Computed values

Crystal & Space group & System & Theory & Result \\
\hline
tetragonal Mo$_{2}$Ti$_{2}$CN & I$\bar{4}$m2, #119 & - & r²SCAN & a-axis lattice constant 4.239 angstrom; lattice constant c 8.468 angstrom; ρ 6.845 g/cm^3; ⟨d$_{NN}$⟩ 2.022 angstrom; shortest Ti–neighbor distance in the first coordination shell 2.047 angstrom; distance from titanium to the furthest atom in its first coordination sphere 2.121 angstrom \\
rhombohedral SnPb$_{4}$Se$_{4}$Te & R3m, #160 & biaxially strained by -2.25% in the (0001) plane & rev-vdW-DF2 & a-axis lattice constant 4.292 angstrom; lattice constant c 55.05 angstrom; ρ 7.891 g/cm^3; ⟨d$_{NN}$⟩ 3.057 angstrom; shortest Pb–neighbor distance in the first coordination shell 3.057 angstrom; distance from lead to the furthest atom in its first coordination sphere 3.211 angstrom \\